First-principles data

Ag$_2$HPS$_4$ [P1]
functional: TASK
computed minimum direct band gap: 2.621 eV